When Ga<sub>4</sub>HgP<sub>4</sub>Se in R3m is calculated with HSE06+D3, the calculated band gap is 1.85 eV.